Simulation summary

With DFT-r2SCAN, we obtain for a vacancy–Si defect pair (V_Al–Si_Al) in zinc blende aluminum arsenide (most favourable atomic arrangement for each defect charge) (remark: the spin is unsure; not checked against measurements) a relaxation volume of the defect with charge 0 of -12.5 Å^3, a lower bound over defect orientations of the formation energy change per unit tensile biaxial strain in the (001) plane, defect charge 0 of 25 meV/%, a biaxial strain coefficient of the defect formation energy ((001) plane, tensile positive), highest value over all orientations, charge state 0 of 81 meV/%, a minimum ∂E_form/∂ε over orientations, uniaxial tension along [110] with lateral relaxation, charge state 0 of -17 meV/% and a highest slope of formation energy vs. tensile strain among defect orientations, uniaxial stress along [110], charge 0 of 50 meV/%.